At the DFT-PBEsol level, Al2In2P3Sb (Pmm2) shows a bulk modulus of 67 GPa.

At the DFT-PBEsol level, Ta2HfC2Si (I4mm) shows a bulk modulus of 195 GPa.

At the GAM level, CuAgZnGeS4 (I-4) shows a bulk modulus of 54 GPa.

According to PET-OMat-S (machine-learned potential), Ru6AlSi (P4/mmm) has a bulk modulus of 231 GPa.

At the PET-OMat-S (machine-learned potential) level, Mo3Cu2Al (P4/mmm) shows a bulk modulus of 191 GPa.

According to DFT-HSE06, CaAu2AgZn2 (P-3m1) has a bulk modulus of 65 GPa.

According to PET-OMAD-S (machine-learned potential), Mg2Hg4Se3S3 (P1) has a bulk modulus of 53 GPa.

At the DFT-r2SCAN level, Sr2CuO2Br (R-3m) shows a bulk modulus of 53 GPa.

According to DFT-PBEsol, FePdNi4 (F-43m) has a bulk modulus of 206 GPa.

At the DFT-PBEsol level, Au6In (C2/m) shows a bulk modulus of 155 GPa.

According to DFT-PBEsol, La3AuZn2 (P4/mmm) has a bulk modulus of 59 GPa.

At the DFT (LDA) level, Pb4Se5S3 (Cm) shows a bulk modulus of 30 GPa.

According to DFT-PBEsol, HfTi2NbN4 (P3m1) has a bulk modulus of 296 GPa.

According to PET-OMAD-S (machine-learned potential), AlInGaBAs4 (Pm) has a bulk modulus of 71 GPa.

According to PET-OMat-S (machine-learned potential), HgZn5S3Se3 (P3m1) has a bulk modulus of 58 GPa.

According to SevenNet-l3i5 (machine-learned potential), Zr2SiSb3 (P-4m2) has a bulk modulus of 91 GPa.

At the DFT-PBEsol level, BaCa3Zn4Ge4 (C2/m) shows a bulk modulus of 52 GPa.

At the DFT-PBEsol level, Ag3CuAl6 (P-3m1) shows a bulk modulus of 104 GPa.

At the DFT-r2SCAN level, AuRhTe2 (R-3m) shows a bulk modulus of 77 GPa.

According to MACE-MPA-0 (machine-learned potential), Ag2ZnGa (I-4m2) has a bulk modulus of 69 GPa.

According to DFT-PBEsol, In3Ga2Al2P7 (I-4m2) has a bulk modulus of 77 GPa.

At the PET-OMAD-S (machine-learned potential) level, hcp Pd (P6_3/mmc) shows a bulk modulus of 196 GPa. In experiments on Pd (fcc, Fm-3m), the bulk modulus is 181 GPa.

At the PET-OMat-S (machine-learned potential) level, CdZn2S2Te (P3m1) shows a bulk modulus of 51 GPa.

According to DFT-PBEsol, CoRh2Pt (I-4m2) has a bulk modulus of 268 GPa.